Calculated properties

Calculations on a 2D form of Pb₃BiSb₅Te₁₂ with MACE-MPA-0 (machine-learned potential) (remark: doubtful: the cell and its end members may not have kept one structure) yield a mixing energy relative to isostructural PbBi₂Te₄ and PbSb₂Te₄ sheets of -0.542 meV/atom.